1. ordered Sn0.75Ge0.25O2 [Pmmm], neutral Sn vacancy (site 1 of 3), 24-site supercell: r²SCAN calculated max. energy gap near EF 1.085 eV, calculated highest occupied to lowest unoccupied eigenvalue gap 0.000 eV
2. Co2Cu5Ni6Pt [Cm]: r²SCAN (remark: doubtful: the cell and its end members may not have kept one structure) ΔE_mix vs. Cm Cu5Co3Ni6 and Cm Cu5Pt3Ni6 11.69 meV/atom
3. CGeSi8 [Imm2], P dopant on a Si site (site 5 of 8), 1/40 substitution: PBEsol substitutional energy -0.2 eV
4. Hf2STe3 [C2/m]: HSE06+D3(BJ) mean density of states in a window of roughly ±0.4 eV centred on EF 0.104 states/eV per atom